At the DFT (r2SCAN) level, the (010) facet of In2Si2O7 (indium pyrosilicate) [P21/c] shows an ionization energy of 7.64 eV.

According to DFT (r2SCAN), HfZr2C2 [C2/c] has a net moment of 0.00 μB/atom.

According to DFT (r2SCAN), ZnScGaO4 [R3m] has a largest coupling of a longitudinal thickness vibration of 0.5 %, a largest longitudinal piezoelectric strain coefficient of 2.8 pC/N, a largest longitudinal piezoelectric stress coefficient of 0.46 C/m², a largest transverse coefficient e31,f of a clamped film of 0.47 C/m², a largest longitudinal piezoelectric voltage coefficient of 22.8 mV m/N and a largest harvesting figure e31,f²/ε of 1.8 GPa.

According to DFT (r2SCAN), the (111) surface of BaAg2Zn3 [Cmcm] has a work function of 2.76 eV.

At the r2SCAN+D4 level, an As2OS2(01-2) slab [P-1] (remark: perhaps lowered by a distortion) shows a surface energy of 0.22 J/m2.

At the r2SCAN+rVV10 level, the (110) surface of Si2TeS [Pm] shows a surface energy of 0.18 J/m2.

According to r2SCANh, La2ZnO4 [Cmce] has a computed band gap of 2.91 eV.

At the Boltzmann equation in r2SCAN level, byströmite (magnesium antimonate) shows a share of the lattice thermal conductivity that is tunnelling between modes at 300 K by the Boltzmann equation in r2SCAN of 1.03 %, a ratio of the best direction's lattice thermal conductivity to the worst's at 300 K by the Boltzmann equation in r2SCAN of 1.20, a lattice thermal conductivity in its worst direction at 300 K by the Boltzmann equation in r2SCAN of 27.51 W/(m K), a mean width of the phonons, as a share of their frequency, at 300 K by the Boltzmann equation in r2SCAN of 0.71 %, a mean lattice thermal conductivity at 300 K by the Boltzmann equation in r2SCAN of 29.35 W/(m K) and a mean lattice thermal conductivity in r2SCAN at 300 K in grains of 50 nm of 10.5 W/(m K).

At the DFT (r2SCAN) level, Tb4Ni3Rh [Pmm2] shows an energy of formation of -0.53 eV/atom.

At the DFT (r2SCAN) level, Tb2RhIr [Fm-3m] shows an energy of formation of -0.93 eV/atom.

According to r2SCAN+rVV10, MgZn7O8 [P3m1] has a largest coupling of a longitudinal thickness vibration of 9.9 %, a largest longitudinal piezoelectric strain coefficient of 13.4 pC/N, a largest longitudinal piezoelectric stress coefficient of 1.36 C/m², a largest transverse coefficient e31,f of a clamped film of 1.40 C/m², a largest longitudinal piezoelectric voltage coefficient of 126.9 mV m/N and a largest harvesting figure e31,f²/ε of 22.6 GPa.

At the hybrid DFT (HSE06) level, Lu2SiI2 [R-3m] shows a computed band gap of 0.48 eV.